## SiH2(NMe2)2 adsorbed on Si0.5Ge0.5(100)-(2×1), with one H on each dimer atom, intact molecule, surface coverage 0.82 nm^-2
rev-vdW-DF2//r2SCAN+rVV10 results
remark: not checked against measurements; one random arrangement of the alloy
binding energy to the surface (negative if bound): -0.48 eV

## a-Al₂O₃ with a surface OH coverage of 7.2 per nm², MoO2Cl2 adsorbed on a full inhibitor layer of ethanol (bound by EtOH + OH* → C2H5O* + H2O; 5.4 per nm²), lateral cell area 1.11 nm², under 10 Pa of gas
transition-state theory on rev-vdW-DF2//r2SCAN+rVV10 results
remark: not checked against measurements; one patch of a glass that a learned potential made; the slab has a lower form; with estimated vibrations
log10 of the equilibrium fractional coverage by the intact molecule at 400 °C, ignoring reactions: -9.3

## isolated neutral Ar–Ag atom pair, lowest-lying state found, measured from the free-atom dissociation limit
scalar-relativistic CCSD(T) results
remark: not checked against measurements
E_int at R = 2.2 Å: 1.107 eV
E_int at R = 2.4 Å: 0.557 eV
E_int at R = 2.6 Å: 0.286 eV
E_int at R = 2.8 Å: 0.146 eV
E_int at R = 3 Å: 0.070 eV

## spinel Rh₂CuS₄ (space group Fd3̄m), r2SCAN-optimized geometry
LAK results
ballistic-limit conductance per cross-sectional area, current crossing the (001) plane: 0.258 ×10¹⁵ S/m²
ballistic-limit conductance per cross-sectional area, current crossing the (110) plane: 0.291 ×10¹⁵ S/m²
ballistic-limit conductance per cross-sectional area, current crossing the (111) plane: 0.311 ×10¹⁵ S/m²

## monoclinic HfO₂, point defect Cᵢ, charge +3, spin 1/2, about C1 symmetry, nucleus: Hf with 7 O at 2.03 to 2.23 Å and 1 C at 2.62 Å, 2.62 Å from the atom with the most spin
r2SCAN on HSE06 geometries results
remark: this charge is never the stable one
N↑ − N↓ in the atom's Voronoi cell: 0.007 electrons

## a-WO₃ surface (4.1 OH nm⁻²) representing the native oxide of tungsten, dichlorobis(cyclopentadienyl)hafnium adsorbed, lateral cell area 1.46 nm², under 10 Pa of gas
transition-state theory on optB88-vdW//r2SCAN+rVV10 results
remark: not checked against measurements; one patch of a glass that a learned potential made
log10 of the equilibrium fractional coverage by the intact molecule at 250 °C, ignoring reactions: -3.5

## F-terminated amorphous SiO₂ (4.1 F nm⁻²), O atom (in C2H4O; bonded to C, and to Si of the surface) of reacted MeCHO (inserted into a surface Si-O bond), surface coverage 0.69 nm⁻²
r2SCAN on r2SCAN+rVV10 geometries results
remark: one small patch, and a learned potential made the glass; the surface is metastable, as it has a lower form; other products may be lower
Bader effective charge of oxygen in the ground state: -1.41 e
Bader charge on core-ionised O, counting the hole's positive charge: -0.79 e
Bader electrons gained by the adsorbate upon core-hole creation (overestimates the charge transfer): 0.26

## wurtzite GaN with Nd on 16.7% of the cation sites, stress-free, one quasi-random Ga40Nd8N48 cell
r2SCAN+rVV10 results
mass density ρ: 6.376 g cm⁻³
effective frequency of polar phonons polarized perpendicular to c: 489 1/cm
effective polar phonon frequency (∥ c): 448 1/cm

## AlN(101̄0) with adsorbed NH₂ (one per top Al) and H (one per top N), reaction N-H* + N-AlMe(OiPr)* → (N)2Al(OiPr)* + CH4 (later ligand exchange; following N-H* + AlMe2(OiPr) → N-AlMe(OiPr)* + CH4; the grafted Al is bonded to one N and one NH2 of the surface), A = 0.93 nm² per surface cell
transition-state theory on r2SCAN+rVV10 results
remark: this method missed its lab check on barriers; may be largely strain
log10 of the rate constant in s⁻¹ at 100 °C: -7.3
log10 of the rate constant in s⁻¹ at 200 °C: -3.0
log10 of the rate constant in s⁻¹ at 300 °C: -0.3
log10 of the rate constant in s⁻¹ at 400 °C: 1.6

## reaction CH₃CH₂C(O)CHCHCHCH* + O* → CH₃CH₂C(O)CCHCHCH* + OH* on the Co(0001) surface
r2SCAN+rVV10//rev-vdW-DF2 results
remark: not checked against measurements
reaction energy at infinite separation of the adsorbed species: -0.06 eV

## Al substituting for Zr in a TiN(001)/monoclinic ZrO₂(010)/TiN(001) stack carrying 5.5 extra O atoms per nm², in monoclinic ZrO₂, 5.9 Å from the outermost electrode layer at interface 1, site with 7 O nearest neighbours, areal density 9.2×10¹³ cm⁻²
HSE06 results
remark: one site in one model
charge state at the electrode Fermi level: -1 e
Bader electrons gained by the electrode from the defect: -0.40
shortest bond length of the Al atom, to O: 1.89 angstrom
net atomic charge of Al from Bader analysis: 2.59 e

## loss of one H atom from adsorbed CH₂C(O)CHC(C)O to the Mo(111) surface, leaving CHC(O)CHC(C)O* and H*
harmonic transition-state theory on RPBE//rev-vdW-DF2 results
log₁₀ of the forward rate constant kf (s⁻¹) at 200 °C: 2.0
log₁₀ of the forward rate constant kf (s⁻¹) at 300 °C: 4.0
log₁₀ of the forward rate constant kf (s⁻¹) at 400 °C: 5.4
log10 of the reverse reaction rate per site in s⁻¹ at unit coverages and 300 °C: 4.0

## reaction in water of the H₂F₃⁻ anion with the silicon nitride model compound Si(NH₂)₃-N(SiH₃)₂ to break the Si–N bond, 3 additional explicit water molecules, 1 M etchant, associative mechanism
ωB97M-V/C-PCM//B3LYP-D4 results
remark: this method missed its lab check; in ωB97M-V/SMD it lies below a neighboring minimum, so is no barrier from that side
Gibbs free energy of the second transition state (H transfer) relative to the separated reactants at 25 °C: 22.6 kJ mol⁻¹

## gas-phase dissociative electron attachment e⁻ + SiMeF3 → SiMeF2⁻ + F
PBE0-D3(BJ)//ωB97X-D3(BJ) results
remark: not checked against measurements
0 K thermochemical threshold energy: 5.31 eV

## amorphous indium gallium zinc oxide with an atomic ratio of In:Ga:Zn = 4:2:3, O atom (bonded to 3 In and 1 Ga; 3.78 Å from the defect) at an O vacancy (charge 0; the missing O was bonded to 3 In and 1 Zn; nearest metals In at 1.7 Å, In at 2.1 Å, Zn at 2.4 Å, In at 2.7 Å and Zn at 3.1 Å)
HSE06 on r2SCAN geometries results
remark: such values missed their lab check; a learned potential made the glass; it may ionize in a larger cell
¹⁷O quadrupolar coupling constant C_Q: 3.13 MHz

## a-InGaZnO₄, Zn atom (bonded to 5 O; 3.16 Å from the defect) at interstitial H (charge -1; as H on metal; nearest metals Ga at 1.6 Å, Zn at 1.8 Å, Zn at 2.9 Å, Zn at 3.2 Å and Zn at 3.3 Å)
r²SCAN results
remark: not checked against measurements; a learned potential made the glass; the structure isn't a minimum in HSE06; usually not the lowest form at this charge; without the cell's charged background, about 0.2 eV higher per unit of positive charge; with the core hole its sign may differ
initial-state Zn 1s core-level binding energy shift relative to the Zn average in the defect-free film: -0.10 eV
ΔEB(Zn 1s, initial state) with respect to the same site in the defect-free cell: -0.14 eV